1. rhombohedral Zr2VAl3 (R-3m): PET-OMat-S (machine-learned potential) lowest zone-centre optic mode frequency (negative when imaginary) 113.9 cm-1
2. trigonal Li6SbAs (P-3m1), superlattice with 2/2 periodicity: PBEsol+D3 ΔHf -0.69 eV/atom